DFT results

Q: What does r2SCAN+rVV10 give for an inhibitor layer of 1,2,4-triazole (bound by triazole + OH* → C2H2N3* + H2O) on amorphous SiO2 with 4.1 OH per nm² (1.45 nm² cell, 0.7 molecules per nm²) (remark: one patch of a glass that a learned potential made; the slab has a lower form; this layer may not form)?
A: The average N-Si bond length to the surface is 1.77 Å, the average total Bader charge of the largest chemisorbed fragment of a molecule is -0.76 e and the change in the cell's dipole moment from the uninhibited surface (positive if its positive end points outward) is -0.10 e Å.